DFT results

Ni₈MoV (P4/m, tetragonal) | LDA (remark: doubtful: it includes the strain energy of another functional's geometry) | energy of formation -0.15 eV per atom
Ni₄PtFe₂Mn (Amm2, orthorhombic) | WC (remark: doubtful: it includes the strain energy of another functional's geometry) | energy of formation -0.08 eV per atom
Te₂Se (R3m, rhombohedral), nanosheet, 1 layer | MACE-MPA-0+D3(BJ) (machine-learned potential) | energy of formation 0.18 eV per atom
GaNbZr (P4/nmm, tetragonal) | WC (remark: doubtful: it includes the strain energy of another functional's geometry) | energy of formation -0.45 eV per atom
ZrTaAlC (P63mc) | HSE06 | energy of formation -0.75 eV per atom
Sr₃SSe₂ (P3̄m1, trigonal) | r2SCAN+D3(BJ)-ATM | energy of formation -2.45 eV per atom
Nb₁₁Hf (Cmmm, orthorhombic) | HSE06 (remark: doubtful: it includes the strain energy of another functional's geometry) | energy of formation 0.03 eV per atom
HfSn3S5Se3 (Pm) | r2SCAN+rVV10+SOC | energy of formation -0.80 eV per atom
GaY₃S₆ (Cmc2₁, orthorhombic) | r2SCAN | energy of formation -2.04 eV per atom
Te₄O₉ (R3̄, rhombohedral) | SevenNet-l3i5 (machine-learned potential) (remark: doubtful: it includes the strain energy of another functional's geometry) | energy of formation -0.95 eV per atom
Tl₂Zn₃Se₆ (R3, rhombohedral) | AM05 (remark: doubtful: it includes the strain energy of another functional's geometry) | energy of formation -0.41 eV per atom
SrAu2SnSe3S (P1) | PBEsol | energy of formation -0.64 eV per atom